1. O-precovered Ru(0001) (θ = 0.25 ML, hcp hollows, 2×2 structure), bis(ethylcyclopentadienyl)ruthenium adsorbed, 1.01 nm² surface unit cell, gas-phase pressure of 10 Pa: transition-state theory on r2SCAN+rVV10 (remark: not checked against measurements; crowded by its periodic images) log10(equilibrium coverage) of the molecularly adsorbed species at 250 °C, as a fraction of sites and with reactions neglected -0.2
2. corundum (alumina), ruthenium atom occupying an aluminum lattice site (Ru_{Al}), total magnetic moment 1 μB for q = 0 and 0 μB for q = -1: r2SCAN (remark: such values missed their lab check) reorganisation energy λ for q = 0, starting at the q = -1 equilibrium geometry 1.06 eV, SHR in charge state 0, from the geometry of charge state -1 13, effective phonon energy ħΩ in charge state 0, along the 0/-1 configuration coordinate 73 meV, reorganisation energy λ for q = -1, starting at the q = 0 equilibrium geometry 1.04 eV, SHR in charge state -1, from the geometry of charge state 0 13, effective phonon energy ħΩ in charge state -1, along the 0/-1 configuration coordinate 71 meV
3. Mg dopant on the Ga sublattice at the (10-10)-plane 180° domain wall in wurtzite GaN, IDB* zigzag wall, q = -1, 197 Å² of wall per defect: r2SCAN on r2SCAN+rVV10 geometries (remark: not checked against measurements; uncorrected for its images' field, which can attract the wall) trapping energy of the defect at the domain wall, positive if attractive 0.095 eV, defect energy offset between the two domains, magnitude 0.000 eV
4. zirconium digermanide (Cmcm), r2SCAN-optimized geometry with lattice parameters c < a < b: r2SCAN+SOC + Boltzmann transport with a constant relaxation time (remark: the same calculation in r2SCAN missed its lab check on Hall coefficients for a constant mean free path; so anisotropic that a polycrystal's value can lie far from the mean) ordinary Hall effect (OHE) coefficient in a weak a-axis magnetic field at 295 K (negative for electrons) -28.7 ×10⁻¹⁰ m³/C, weak-field ordinary Hall coefficient at 295 K with the magnetic field along the b axis -2.83 ×10⁻¹⁰ m³/C, normal Hall coefficient at 295 K in a weak magnetic field parallel to c (negative for n-type conduction) -32.0 ×10⁻¹⁰ m³/C, ordinary Hall coefficient R0 in the weak-field limit at 295 K, averaged over directions (negative for electron-like carriers) -21.2 ×10⁻¹⁰ m³/C
5. pair of neutral Na and Lu atoms in vacuum, lowest state found, E(AB) − E(A) − E(B): scalar-relativistic Hartree-Fock (remark: not checked against measurements) potential energy of interaction with the atoms 0.25 Å apart 7467.2 eV, potential energy of interaction with the atoms 0.3 Å apart 4796.0 eV, potential energy of interaction with the atoms 0.35 Å apart 3170.1 eV, potential energy of interaction with the atoms 0.4 Å apart 2182.8 eV, potential energy of interaction with the atoms 0.45 Å apart 1555.5 eV, potential energy of interaction with the atoms 0.5 Å apart 1133.2 eV
6. rutile TiO2 with 1 Ti replaced by Zr in a supercell of 8 formula units, coherent (101) epilayer on SnO2 substrate, SG P1: r2SCAN+rVV10 (remark: not checked against measurements; for one orientation of the dopants) mean titanium–ligand distance 1.951 Å, minimum first-shell bond length R_min of Ti 1.852 Å, effective coordination number (ECoN) of Ti 5.4, largest Ti displacement magnitude u_max from ideal positions 0.24 Å, mean zirconium–ligand distance 2.095 Å, minimum first-shell bond length R_min of Zr 2.056 Å
7. a-InGaZnO4 (cooling rate 3 K/ps), O atom (neighbours Ga at 1.78 Å (which has 4 O), Zn at 2.02 Å (4 O), In at 2.18 Å (5 O); 2.22 Å from the defect) at an O vacancy (charge +2; the missing O was bonded to 2 In and 1 Ga; nearest metals In at 2.5 Å, In at 2.6 Å, Ga at 2.6 Å, Ga at 3.2 Å and Zn at 3.2 Å): r2SCAN with a full core hole (remark: such values missed their lab check; a learned potential made the glass) chemical shift of the O K absorption edge onset vs. the same atom with the defect absent -1.05 eV, E_centroid(with defect) − E_centroid(without defect) for the same atom's O K-edge absorption 0.05 eV
8. Al(N(CH3)2)2[CH3C(NCH3)2] surface species on the Al/Ni-terminated (110) facet of NiAl, Me-amd: N,N'-dimethylacetamidinate: detailed balance with unit sticking on optB88-vdW//rev-vdW-DF2 (remark: the same calculation in rev-vdW-DF2 missed its lab check on binding energies) log10 k_des (s⁻¹) at 200 °C -1.3, log10 k_des (s⁻¹) at 300 °C 3.1, log10 k_des (s⁻¹) at 400 °C 6.1
9. α-quartz SiO2 (P3221), Ga on Si's site, charge +1, spin 1, about C1 symmetry, nucleus: O with 2 Si at 1.59 to 1.64 Å, 2.48 Å from the atom with the most spin: r2SCAN on HSE06 geometries (remark: HSE06, which gave the structure, may spread the hole too far; in a test radical the isotropic part was over 25% off the all-electron value) isotropic ¹⁷O hyperfine constant A_iso -6.67 MHz, anisotropic ¹⁷O hyperfine coupling constant b (A∥ = a + 2b) -12.2 MHz
10. Lu in place of Al at the 180° domain wall on (10-10) in wurtzite AlN, the zigzag inversion boundary IDB*, charge 0, one defect per 93 Å² of wall, wall moving held flat: PBEsol on r2SCAN+rVV10 geometries (remark: not checked against measurements) barrier to the wall stepping through the defect in the more favourable direction 2.938 eV, Eb (wall step through the defect, harder direction) 3.035 eV, Ea for domain-wall motion past the defect (overall, easy direction) 2.995 eV, overall DW propagation barrier across the defect site (harder direction) 3.035 eV, domain-wall motion barrier without the defect, for the same wall area 2.868 eV
11. the gas-phase reaction SeH(OSiMe3) → Se + SiMe3(OH): CCSD(T)//PBE0-D3(BJ) (remark: not checked against measurements; the products need a change of spin) ΔH‡_298K for a single step 166.6 kJ/mol
12. gaseous CaMe2, name: dimethylcalcium: ωB97M-V//ωB97X-D3(BJ) Ca(4s) character of the attached electron's orbital at the anion's equilibrium geometry 54 %, C(2p) character of the attached electron's orbital at the anion's equilibrium geometry 6 %, fraction of the relaxed anion's excess-electron orbital outside the occupied free-atom shells 36 %, rms radius of the added electron's orbital at the anion equilibrium geometry 3.5 Å